compound	case	theory	remark	isotropic ¹⁷⁷Hf hyperfine coupling a [MHz]	axial ¹⁷⁷Hf hyperfine coupling b (A∥ = a + 2b) [MHz]
m-hafnium oxide	B<sub>Hf</sub> center, charge +1, spin 1, about C1 symmetry, nucleus: Hf with 7 O at 2.02 to 2.34 Å, 4.03 Å from the atom with the most spin	hybrid DFT (HSE06)	a lower, rearranged state exists; the isotropic part lacks core polarization	-17.0	0.50